(10-11)-oriented Bi2GeSe2Te2 surface (space group R-3m, #166), thickness t = 3.6 Å
functional: optB88-vdW
surface energy: 0.44 J/m²

(010)-oriented In2Sb2SeTe5 surface (space group Cm, #8), thickness t = 4.3 Å
functional: PBE
surface energy: 0.07 J/m²